Crystal	Symmetry	System	Functional	Result
Tc6Li8O25	P1, #1	-	DFT-r2SCAN	magnetic moment 0.0 μB per atom
K2As	P4_2/mnm, #136	-	DFT-HSE06	magnetic moment 0.0 μB per atom
Co2FeMn	F-43m, #216	-	DFT-r2SCAN	calculated band-gap energy 0.0 eV
BiAs3Te6	R-3m	-	r2SCAN+rVV10	crystal density 6.63 g/cm³; energy relative to competing phases 40 meV atom⁻¹; cohesion energy 2.71 eV atom⁻¹
CaSnB2O6	P-31c, #163	-	DFT-r2SCAN	calculated minimum vertical gap between the valence and conduction bands 4.78 eV
MnLi2Cl4	Imma, #74	-	r2SCAN+rVV10	magnetic moment 0.0 μB per atom
CrCsCl3	I4/mcm, #140	-	r2SCAN+U	magnetic moment 0.8 μB per atom
RuP	P2_13, #198	NSP calculation	DFT-r2SCAN	enthalpy of formation -0.4 eV atom⁻¹
Lu2CaO4	Fd-3m, #227	gap: HSE06, wavelength: 589, thickness: 500	r2SCAN with independent particles and HSE06's gap, at 589 nm	refractive index at 589 nm (for photon energies below the direct gap) 1.89; refractive-index anisotropy Δn at 589 nm (when below the direct energy gap) 0.000
GdB2C2	P4/mbm, #127	-	DFT-r2SCAN	enthalpy of formation -0.5 eV atom⁻¹
Al4CoY	Pmma, #51	-	DFT-r2SCAN	magnetic moment 0.0 μB per atom
Pd2CuCsS4	Cmmm, #65	-	DFT-r2SCAN	enthalpy of formation -0.6 eV atom⁻¹